DFT results

r²SCAN+rVV10 run on clean Si(001)-2×1, with its top layer of Sb, reaction Ga (adatom) + Sb (top layer) → Ga (top layer) + Sb (adatom) (incorporation of an adatom), 2.36 nm² cell (remark: not checked against measurements) finished: incorporation energy (negative if favourable) = 0.02 eV
r²SCAN on r²SCAN+rVV10 geometries run on amorphous Al2O3 with 7.2 F per nm², surface Al atom (bonded to 2 F and 2 O, and to Cl of the adsorbate; 0.1 Å below the adsorbate-free surface's top heavy atom) beside intact adsorbed BCl3, coverage 0.90 per nm² (remark: one small patch, and a learned potential made the glass; the surface is metastable, as it has a lower form; partly dissociated, with a bond stretched by over 18%; at best metastable, as a reacted form is lower; a bond of the surface opens) finished: Al Bader charge (ground state) = 2.50 e, Bader charge of Al with the core hole (hole charge included) = 2.94 e
a collision-limit estimate on ωB97M-V//PBE0-D3(BJ) with Lindemann falloff run on gas-phase reaction IrH(CO)4 → IrH(CO)3 + CO (remark: not checked against measurements) finished: upper-limit log10 k (k in s⁻¹) at 300 °C with 100 Pa of N2 as bath gas = 5.4
r²SCAN+rVV10 run on a free-standing (101) film of 4 cation layers cut from polar orthorhombic (Pca21) HfO2, polar axis c, 1×2 cell, with 1 × (O²⁻ added on the positive face and O²⁻ taken off on the negative face) per 73 Å² cell (remark: not checked against measurements; it may have no barrier to the lower form; only metastable) finished: ⟨d_M–O⟩ for μ_2-O at the negative polar surface = 2.01 angstrom, mean Bader charge q_B of oxygen with 2 cation neighbours at the negatively polarised face = -1.26 e, ⟨d_M–O⟩ for μ_3-O at the negative polar surface = 2.12 angstrom, mean Bader charge q_B of oxygen with 3 cation neighbours at the negatively polarised face = -1.30 e
rev-vdW-DF2//r²SCAN+rVV10 run on fluorinated ZnO(10-10) in the wurtzite structure, 11.9×10¹⁴ F/cm², ligand transfer F* + BCl3 → Cl* + BFCl2, which hands Cl to a top Zn atom (originally bonded to 4 F and 1 O), 1.34 nm² cell (remark: not checked against measurements; the surface is metastable, as it has a lower form) finished: initial-state adsorption energy E_ads (negative values indicate binding) = -0.86 eV, ΔE (separated reactants → separated products) = -1.08 eV, reaction energy before product desorption, relative to the separated reactants = -1.36 eV, desorption energy of the volatile product = 0.28 eV
HSE06 run on H at an interstitial site in a-InGaZnO4, mean over 9 sites with 2 Zn around the site (remark: a learned potential made the glass; not checked against measurements; in r2SCAN it would probably ionise first at some sites) finished: minimum single-hop migration barrier of H among metal sites, q = -1 = 0.68 eV
ωB97M-V//ωB97X-D3(BJ) run on F atom loss from gaseous AlFBr to form AlBr (remark: not checked against measurements) finished: bond dissociation energy at 0 K = 4.46 eV
ωB97M-V/C-PCM//B3LYP-D4 with no outer waters and a literature proton hydration energy run on reaction [Cu(C3H4N2)(H2O)3]⁺ ⇌ [Cu(C3H4N2)(OH)] + 2 H2O + H⁺ in aqueous solution, ligand, in any protonation state: pyrazole (remark: the same calculation in ωB97M-V/SMD missed its lab check) finished: pK_a at 25 °C = 6.5
r²SCAN run on LaSi2 (I41/amd), interstitial O (O_i) finished: Ω_rel (supercell size: 216 sites) = 9.2 Å^3, distance from the point-defect atom to the closest silicon atom = 1.70 angstrom, Bader charge of the O defect atom = -1.56 e
ωB97M-V//ωB97X-D3(BJ) run on gas-phase dissociative electron attachment e⁻ + HfCl3(OEt) → HfCl2(OEt) + Cl⁻ (remark: not checked against measurements) finished: 0 K thermochemical limit for the reaction = 1.72 eV
r²SCAN+rVV10 run on Si0.5Ge0.5(100)-(2×1) with its dimer atoms each bearing one H, etch step (*Ge)(*Si)SiH2 + H(g) → (*Si)SiH3 + *Ge• (H• breaking the Si-Ge back bond, from the Si side; once the site has reacted with 1 H2), at a site where one Si atom starts bonded to H at 1.49, H at 1.49, Si at 2.35, Ge at 2.39 Å, 1.22 nm² cell (remark: not checked against measurements; one random arrangement of the alloy) finished: ΔE_rxn (separated reactants → product) = -1.18 eV
rev-vdW-DF2 run on the reaction Me-amd* + NH3* → HMe-amd* + NH2* on Cu(111), HMe-amd: N,N'-dimethylacetamidine, Me-amd: N,N'-dimethylacetamidinate (remark: not checked against measurements) finished: ΔE_rxn (species adsorbed separately) = 0.52 eV
transition-state theory on optB88-vdW//r²SCAN+rVV10 run on bare TiN(100) slab, reaction Ru(PhEt)(Et-chd) → Ru(PhEt)* + Et-chd* (Ru(PhEt)(Et-chd) = (1-ethyl-1,4-cyclohexadiene)(ethylbenzene)ruthenium) at a full inhibitor layer of trimethoxy(propyl)silane (bound by Si(nPr)(OMe)3 → SiC5H13O2* + CH3O*; 1.7 per nm²), less one molecule per cell,, 1.78 nm² cell, gas at 10 Pa (remark: not checked against measurements; from a constrained structure, not a true saddle; the top may be a constrained point on the way into the layer; with estimated vibrations) finished: E_a(from adsorbed state, 250 °C) in the Arrhenius rate law = 1.24 eV, log10 of the rate constant from the adsorbed state in s⁻¹ at 250 °C = 3.7, log k_b (base 10, backward reaction, s⁻¹) at 250 °C = -6.4, decadic logarithm of the reaction probability per incident molecule at 250 °C = -3.5
r²SCAN-D4//ωB97X-D3(BJ) run on dissociative attachment process e + CHFClBr → Br + CHFCl⁻ in the gas phase (remark: not checked against measurements) finished: 0 K thermochemical limit for the reaction = 1.71 eV
PBEsol at r²SCAN's lattice run on ordered Hf0.5Zr0.5O2 (Pc), Ga–H complex (Ga_Hf–H_i), polar orthorhombic phase, Hf and Zr in alternate (001) planes, charge 0, C1 symmetry, local vibrational mode: the highest of 2, mainly a stretch of O-H finished: harmonic vibrational wavenumber = 3219 cm^-1
ωB97X-D3(BJ) run on gaseous WHF⁻, quartet, anion of: fluorohydridotungsten (remark: a ground state's spin is unsure) finished: ZPE = 0.164 eV
RPBE run on single Ru adatom at an A step (with a square microfacet) of Co(0001) (remark: the same calculation in r2SCAN+rVV10 missed its lab check on metal adatoms) finished: E_ads(step foot) relative to the gas-phase atom (negative = exothermic) = -5.031 eV
r²SCAN run on bcc Mo(110) / 3 atomic planes of Ta-terminated rock-salt TaN(111) / CsCl-type NiAl(110) junction, listed from the bottom up, matched at 6:5:4 surface cells, strained by up to 3.6%, each crystal's close-packed rows turned from the last one's by 19° then 25° (remark: an idealized interface) finished: out-of-plane separation Δz between the adjoining surfaces of TaN and the upper NiAl = 2.30 angstrom, minimum N-Al distance at the interface between the TaN and the upper NiAl = 3.53 angstrom, minimum N-Ni distance at the interface between the TaN and the upper NiAl = 3.46 angstrom, minimum Ta-Al distance at the interface between the TaN and the upper NiAl = 2.75 angstrom, minimum Ta-Ni distance at the interface between the TaN and the upper NiAl = 2.47 angstrom
G0W0@r²SCAN + r²SCAN+rVV10 relaxation energies run on hexagonal CdS, substitutional Si impurity at the S site (Si_S) (remark: an unsure finite-size correction; not converged with the cell's size; not checked against measurements) finished: transition level ε(4+/2+) measured from the VBM = 0.75 eV
HSE06 (partly with r²SCAN force constants) + T-matrix run on BN (F-43m), F on N's site, neutral (remark: not checked against measurements; from a small supercell, whose images affect the defect strongly; rough, as a distortion around the defect is nearly unstable) finished: resonant frequency of phonon–defect scattering = 4.8 THz
ωB97X-D3(BJ) run on the transition state of the gas-phase protolysis TiBr4 + H2O2 → Ti(OOH)Br3 + HBr, singlet path finished: r_Ti–Br (breaking bond) = 3.11 angstrom, Mayer bond order (MBO) of the Ti–Br bond being broken = 0.30, r_H–O (breaking bond) = 1.25 angstrom, Mayer bond order (MBO) of the H–O bond being broken = 0.39, bond-forming Ti···O distance = 2.00 angstrom, Ti–O Mayer bond order (forming bond) = 1.05
PBEsol ΔSCF on r²SCAN+rVV10 geometries run on SiO2 (amorphous, 4.1 surface OH per nm²), O atom (in a molecule with no bond to the surface; bonded to H and C; donating an H bond to O) of intact adsorbed hexafluoroacetylacetone (enol), coverage 0.69 per nm² (remark: not checked against measurements; one small patch, and a learned potential made the glass; the surface is metastable, as it has a lower form) finished: core-level O 1s binding-energy shift (relative to O bonded to H and C in gaseous Hhfac) = -0.49 eV
ωB97M(2) with measured sublimation enthalpies run on reaction Ir(EtCp)(cod)(g) + 27/8 HCHO(g) → Ir(s) + 21/8 cyclo[C(CHCH3)CHCHCHCH](g) + 27/8 H2O(g), cod: 1,5-cyclooctadiene (remark: the same calculation in ωB97M-V missed its lab check) finished: ΔH_298K for the reaction = -0.25 eV
HSE06 run on interstitial-type H defect near the boundary of non-crystalline SiO2 on non-crystalline InGaZnO4, 4.1 Å into the amorphous SiO2 from interface 2, bonded to 1 O at charge +1, bonded to 1 Si at charge -1 (remark: one site in one model; this method missed its lab check) finished: isotropic H-1 hyperfine coupling constant of the atom with the largest spin density, charge state 0 = 1459.2 MHz
rev-vdW-DF2 run on dissociation step CNH(ad) → NH(ad) + C(ad) on β-Mo2N(001) with mixed Mo/N termination (remark: this method missed its lab check; the program warned about an electronic state; the saddle has no imaginary mode on a rigid slab) finished: E_a from the adsorbed reactant = 1.41 eV
PBE0-D3(BJ)//ωB97X-D3(BJ) run on O atom loss from gaseous COBr to form CBr (remark: not checked against measurements) finished: bond dissociation energy at 0 K = 7.57 eV
ωB97M-V//ωB97X-D3(BJ) run on Cl atom loss from gaseous BCl2(OH2) to form BCl(OH2) (remark: not checked against measurements; a ligand is only loosely held, with no true bond) finished: bond dissociation energy at 0 K = 3.61 eV
HSE06-D3(BJ)//r²SCAN+rVV10 run on hydroxylated (-111) surface of monoclinic ZrO2, with 4.5 bridging OH groups per nm², butanal adsorbed, 1.33 nm² cell (remark: not checked against measurements; includes a rearrangement of the surface) finished: E_ads of the molecule (negative = bound) = -1.23 eV
harmonic transition-state theory on r²SCAN+rVV10//rev-vdW-DF2 run on reaction Rh(acac)(cod)* → Rh(cod)* + acac* on Rh(111) precovered with 1.3 acac per nm², 1.57 nm² cell, acac: acetylacetonate, cod: 1,5-cyclooctadiene (remark: the same calculation in rev-vdW-DF2 missed its lab check on clean surfaces' barriers; the slab's lower magnetic state isn't used; may be too fast, as any rise to the separated fragments isn't counted) finished: log10 of the rate constant of the forward reaction in s⁻¹ at 200 °C = 7.9, log10 of the rate constant of the forward reaction in s⁻¹ at 300 °C = 8.9, log10 of the rate constant of the forward reaction in s⁻¹ at 400 °C = 9.6, log10(s_r) at 300 °C, with s_r the reactive sticking coefficient without blocking by the layer = 0.0
LAK + Landauer transport run on Σ41 (910)[001] symmetric tilt grain boundary in bcc Mo (remark: the same calculation in r2SCAN missed its lab check; may depend on the cell's size) finished: Sharvin-corrected specific resistance = 0.399 fΩ m², R̄ = 32.3 %, Landauer–Büttiker conductance per unit area = 0.8095 ×10¹⁵ S/m²
r²SCAN run on amorphous In-Ga-Zn oxide (In:Ga:Zn = 1:1:2), O atom (bonded to 2 Ga and 1 Zn; 3.01 Å from the defect) at an O vacancy (charge 0; the missing O was bonded to 2 Ga and 1 Zn; nearest metals Ga at 1.5 Å, Ga at 1.8 Å, Ga at 3.2 Å, Zn at 3.3 Å and Zn at 3.4 Å) (remark: not checked against measurements; a learned potential made the glass; includes a lasting rearrangement of the glass; with the core hole its sign may differ) finished: initial-state contribution to the O 1s binding energy shift from the average over O atoms in the defect-free film = -0.28 eV, O 1s binding energy shift in the initial-state approximation, relative to the same atom without the defect = -0.04 eV
PBEsol run on polar o-ZrO2 with 3.12% of the cations replaced by Zn and 1.56% of the O sites left vacant as compensation, stress-free, one quasi-random Zr31ZnO63 cell, single domain, axis 1 the long one and 3 along the polarization as counted from fluorite (remark: not checked against measurements) finished: piezoelectric modulus e33 = -1.42 C/m², piezoelectric modulus e31 = -1.51 C/m², piezoelectric modulus e32 = -1.81 C/m², piezoelectric modulus e15 = -0.22 C/m², piezoelectric modulus e24 = 0.73 C/m²